Simulation summary

Calculations on few-layer WS2 (4 layers) with AbA CaC AcA CaC stacking order (stacking order: bottom → top, anions: uppercase) with rev-vdW-DF2 (remark: not checked against measurements) yield a mean on-site electrostatic potential of layer 2 with respect to that of layer 1 (layers labeled from the bottom) of 68.2 mV, a mean on-site electrostatic potential of layer 3 with respect to that of layer 2 (layers labeled from the bottom) of -0.1 mV and a mean on-site electrostatic potential of layer 4 with respect to that of layer 3 (layers labeled from the bottom) of -8.1 mV.

With optB86b-vdW, we obtain for 4 ML MoS2 with layer sequence (AbA)(BcB)(AbA)(BaB) (stacking order: bottom → top, anions: uppercase) (remark: not checked against measurements) a mean on-site electrostatic potential of layer 2 with respect to that of layer 1 (layers labeled from the bottom) of -48.7 mV, a mean on-site electrostatic potential of layer 3 with respect to that of layer 2 (layers labeled from the bottom) of 56.5 mV and a mean on-site electrostatic potential of layer 4 with respect to that of layer 3 (layers labeled from the bottom) of -7.9 mV.